First-principles data

According to r²SCAN, double perovskite IrMgNd₂O₆ has an effective mass of electrons of 8.80 m_0. According to r²SCAN, K₃NaO₉Pu₂ in P-3m1, trigonal has an effective mass of electrons of 4.20 m_0.